First-principles data

Compound  Space group  Case  Theory  Result
monoclinic CuAgP$_{4}$  P2$_{1}$, No. 4  -  r2SCAN  G 41 GPa; Young's modulus of elasticity 106 GPa
monoclinic LiGaTi$_{2}$O$_{6}$  Cm, No. 8  -  r2SCAN  ρ$_{calc}$ 4.43 g/cm3; formation energy ΔE$_{cp}$ relative to the most competing phases 27 meV per atom; cohesive energy E$_{c}$ 5.95 eV per atom
tetragonal Li$_{4}$CuHgGe$_{2}$  P-4m2, No. 115  -  r2SCAN+rVV10  ρ$_{calc}$ 6.28 g/cm3; formation energy ΔE$_{cp}$ relative to the most competing phases 5 meV per atom; cohesive energy E$_{c}$ 2.76 eV per atom; density of states at the Fermi level 0.21 per eV per atom
TlNO3-III  Pnma  (010) surface  r2SCAN  E$_{surf}$ 0.14 J m⁻²
rhombohedral KLuO$_{2}$  R-3m, No. 166  -  r2SCAN  atomic volume 15.2 Å^3/atom
monoclinic Mg$_{4}$SiN$_{4}$  P2$_{1}$/m, No. 11  -  r2SCAN  atomic volume 11.3 Å^3/atom
ZnBe2N2  P-3m1  no spin  HSE06  computed smallest direct band-gap energy E$_{g}$,dir 5.11 eV; ρ$_{calc}$ 4.85 g/cm3
orthorhombic gallium monoxide  Aea2, No. 41  -  DD-r2SCANH with spin-orbit coupling  bandgap difference (lowest direct − fundamental, DD-r2SCANH) 0.00 eV
tetragonal InGa$_{2}$AlSb$_{4}$  I-42m, No. 121  -  r2SCAN+rVV10  bulk modulus K 53 GPa
tetragonal cadmium diarsenide  I4$_{1}$22, No. 98  temperature: 300, grain: 50  Boltzmann equation in PET-MAD, on a structure that the potential relaxed and DFT didn't  MLIP-BTE fraction of phonon thermal conductivity arising from intermode tunneling at 300 K 2.61 %; fractional four-phonon scattering rate Γ$_{4}$/Γ$_{tot}$ of heat-carrying phonons at 300 K from the Boltzmann transport equation (BTE) using an ML interatomic potential 12.3 %; phonon mean free path at which the normalized cumulative κ$_{L}$ reaches 0.5 (BTE with an MLFF, T = 300 K) 42.6 nm; lattice thermal conductivity along the a axis at 300 K from the Boltzmann transport equation with a machine learning interatomic potential 2.53 W/m·K; lattice thermal conductivity along the b axis at 300 K from the Boltzmann transport equation with a machine-learning potential 2.53 W/m·K; c-axis κ$_{lat}$ at 300 K from Boltzmann transport with a machine-learned force field 4.43 W/m·K
Sr4Ag2HgCd3V6O24  P1  -  r2SCAN  E$_{f}$ -2.32 eV per atom
TlScSe2  R-3m  temperature: 900, carriers: electrons, doping: 19  r2SCAN's bands with HSE06's correction to the gap (with spin-orbit coupling)  computed SOC-corrected band gap 0.95 eV
orthorhombic TaNb$_{2}$Sn  Ama2, No. 40  spin-orbit: if heavy  Eliashberg theory (on r2SCAN's linear response, with PBEsol's spin-orbit correction)  clean-limit coherence length 7 nm; relative spread of the superconducting gap over the Fermi surface (r2SCAN, with any SOC correction) 36 %; λ$_{ep}$⟨(ħω)²⟩ in r²SCAN, including any correction for spin–orbit coupling 346 meV²
InGa3As4  P-43m  -  an independent-particle absorption spectrum (r2SCAN+rVV10, shifted to G0W0's gap)  computed offset of the absorption edge above E$_{g}$ 0.05 eV; birefringence at a wavelength of 589 nm 0.000; index of refraction n for 589 nm light 3.77
CsHgAlSe3  P21/c  (010) surface  r2SCAN  E$_{surf}$ 0.09 J m⁻²
tetragonal K2MgSiTe4  I-42m  -  r2SCAN  clamped-ion permittivity ε$_{∞}$ computed with the r2SCAN functional 5.66